| Formula | Space group | Case | Method | Result |
|---|---|---|---|---|
| calcium gold boride Ca₂AuB | R3m | - | r²SCAN | in-plane ρ_0 × λ (⊥ c) 15.52 10⁻¹⁶ Ω m² |
| cooperite (platinum monosulfide) | - | applied [001]–[100] shear of +2.25% | LAK | E_strain 1.143 meV per atom; tangential stress 0.740 GPa |
| MgSn₂ intermetallic | P-62m | - | LDA | volume 23.8 Å³/atom |
| actinium yttrium thallium telluride Ac₂YTl₃Te₆ | C2/m | - | r²SCAN | volume 38.8 Å³/atom |